DFT results

At the DFT-PBEsol level, ordered Ga0.875Al0.125P [P-4m2, tetragonal] (-1.2% equibiaxial strain in (001)) shows a conduction-band effective mass of 0.32 mₑ.
At the DFT-PBE level, Ca1 O5 Pb1 Se1 Ti2 [Amm2, orthorhombic] (remark: doubtful) shows a conduction-band effective mass of 0.96 mₑ.
According to r2SCAN+D3(BJ), Mg2GeSnO6 [Cc] (+1% biaxial strain in the (100) plane) has a conduction-band effective mass of 0.39 mₑ.
At the WC level, Al2 Ba1 O6 Sn1 [R32, rhombohedral] (pressurized to 7.5 GPa) (remark: doubtful: the gap is so narrow that the bands may be inverted) shows a conduction-band effective mass of 0.19 mₑ.
According to DFT-PBE, Ba4 Ga1 O8 Ta1 [C2/m, monoclinic] (uniaxial [100] strain of +1.2%) (remark: doubtful) has a conduction-band effective mass of 1.45 mₑ.
According to DFT-PBE, elpasolite dipotassium sodium hexafluoroaluminate (-1% equibiaxial strain in (111)) has a conduction-band effective mass of 0.54 mₑ.
According to r2SCAN+D3(BJ), t-selenium (remark: doubtful: it relaxed to a cell whose proportions differ from the given one's by over 8%) has a conduction-band effective mass of 0.22 mₑ.
According to r2SCAN+D4, ordered RbBr0.75Cl0.25 [Im-3m, cubic] has a conduction-band effective mass of 0.34 mₑ.
According to PBE+D3(BJ), ordered MoS0.5SeTe0.5 [P21/m, monoclinic] (+2.4% equibiaxial strain in (001)) has a conduction-band effective mass of 0.79 mₑ.
According to DFT-PBEsol, beta-GaAlO3 (-3% equibiaxial strain in (001)) has a conduction-band effective mass of 0.32 mₑ.
At the DFT-PBE level, β-cesium lead triiodide (+2% equibiaxial strain in (001)) shows a conduction-band effective mass of 0.20 mₑ.
At the DFT (r2SCAN) level, Ga1 In2 O6 Sc1 [R3, rhombohedral] shows a conduction-band effective mass of 0.29 mₑ.
At the optB88-vdW level, ordered AgTa0.5Nb0.5O3 [R-3, rhombohedral] (uniaxial [0001] strain of +2%) shows a conduction-band effective mass of 0.46 mₑ.
According to DFT-PBEsol, ordered In0.25Ga0.75Se0.75S0.25 [P3m1, trigonal] (-1% equibiaxial strain in (0001)) has a conduction-band effective mass of 0.12 mₑ.
According to DFT-PBEsol, orthorhombic NaH2N (uniaxial strain ∥ [001]: +4.5%, transverse dimensions constant) has a conduction-band effective mass of 0.44 mₑ.
At the GLLB-SC level, a sheet of C2 Nb1 Sb1 (uniaxial strain εyy = +2.4%, y in-plane and ⊥ shortest lattice vector) shows a conduction-band effective mass of 0.27 mₑ.